Calculated properties

Crystal	Space group	System	Method	Remark	Result	experimental value
Rb3RhH6 (rubidium rhodium hydride)	Fm-3m, No. 225	-	LDA	-	volume per atom 15.2 Å³ per atom	-
half-Heusler VCoSb	-	spin arrangement: tetrahedral	rVV10	-	magnetic moment per atom 0.00 μB per atom	VCoSb (C1_b half-Heusler, F-43m): saturation moment per atom 0.06 μB
Y4SeS2	R-3m, No. 166	-	r2SCAN	-	volume per atom 24.2 Å³ per atom	-
VCrGaC (vanadium chromium gallium carbide)	P-3m1, No. 164	-	OFR2	doubtful: it includes the strain energy of another functional's geometry	ΔEf -0.37 eV per atom	-
Fe5RhPt2 intermetallic	I4/mmm, No. 139	(001) in-plane biaxial strain of +1%	MACE-MPA-0 (machine-learned potential)	-	volume per atom 13.5 Å³ per atom	-
Sr5N2Se2	C2/m	at 6 GPa	HSE06	-	unit-cell edge length a 13.45 Å; b 5.029 Å; unit-cell parameter c 7.568 Å; theoretical density 4.841 g cm⁻³; mean nearest-neighbour distance 2.579 Å; shortest N–neighbor distance in the first coordination shell 2.395 Å	-
ordered Ge0.5Si0.5O2	Cmmm, No. 65	-	QSGW	-	calculated lowest direct band-gap energy E_dir 7.368 eV	-
Ti2MnFe	P4/mmm	P4/mmm order with 67% unlike pairs	PBEsol	-	theoretical density 6.849 g cm⁻³; mean nearest-neighbour distance 2.533 Å	-